First-principles data

Ga2Al2N3P [Pm] was studied in DFT (PBEsol), where its energy of formation equals -0.7 eV per atom.

Within DFT (PBE), Ba2ZrFeO6 [Fm-3m] is found to have an energy of formation of -2.6 eV per atom.

Ga3AsP2 [P3m1] was studied in DFT (PBEsol), where its energy of formation equals -0.4 eV per atom.

Within DFT (PBE), GeSi2O6 [C2] is found to have an energy of formation of -2.3 eV per atom.

Within PW91, hexagonal InFeO3 [P63/mmc] is found to have an energy of formation of -1.4 eV per atom.

Within PBEsol+D3(BJ), KLi2AuO2 [I4mm] (remark: doubtful: it includes the strain energy of another functional's geometry) is found to have an energy of formation of -1.3 eV per atom.

Within DFT (PBEsol), NiVSbO6 [Cc] (remark: not the ground state) is found to have an energy of formation of -1.5 eV per atom.

Within DFT (PBE), Ag9InSbBi [P3m1] is found to have an energy of formation of 0.0 eV per atom.

Cd4CrAlO7 [P63/mmc] was studied in PBE+U, where its energy of formation equals -1.8 eV per atom.

Within DFT-LDA, Zn2PbO4 [Fd-3m] (remark: doubtful: it includes the strain energy of another functional's geometry) is found to have an energy of formation of -1.4 eV per atom.

Within AM05, Sc5GaN6 [P-6m2] (remark: doubtful: it includes the strain energy of another functional's geometry) is found to have an energy of formation of -1.7 eV per atom.

Li7TaO6 [R3] was studied in DFT (PBEsol), where its energy of formation equals -2.3 eV per atom.

Within MACE-MPA-0 (machine-learned potential), CuScO2 (copper scandium oxide) [P-6m2] is found to have an energy of formation of -2.2 eV per atom.

Within PET-OMAD-S (machine-learned potential), SnCN2 [Ima2] is found to have an energy of formation of 0.6 eV per atom.

Within DFT (PBEsol), Ru5Co [P-3m1] is found to have an energy of formation of 0.1 eV per atom.

A sheet of GeSSe was studied in DFT (PBEsol) (remark: doubtful: it includes the strain energy of another functional's geometry), where its energy of formation equals -0.2 eV per atom.

ScInN2 [P3m1] was studied in DFT (PBE), where its energy of formation equals -0.8 eV per atom.

Within MACE-MPA-0+D3(BJ) (machine-learned potential), BaPbZr2O6 [Amm2] is found to have an energy of formation of -3.1 eV per atom.

AlBiO2Te [I4mm] was studied in r2SCAN meta-GGA (remark: doubtful: it includes the strain energy of another functional's geometry), where its energy of formation equals -1.4 eV per atom.

Within PBE+U, TlFeZrF7 [Cmcm] is found to have an energy of formation of -3.3 eV per atom.

Within DFT (PBEsol), HfZr5N6 [P-6m2] is found to have an energy of formation of -1.9 eV per atom.

Within PET-MAD-S 1.6 (machine-learned potential), RuMoN2 [R-3m] is found to have an energy of formation of 0.2 eV per atom.

Na2YAgBr6 [Fm-3m] was studied in PW91 (remark: doubtful: it includes the strain energy of another functional's geometry), where its energy of formation equals -1.4 eV per atom.

Within DFT (PBE), Ca3Mn2FeGe6 [Immm] is found to have an energy of formation of -0.3 eV per atom.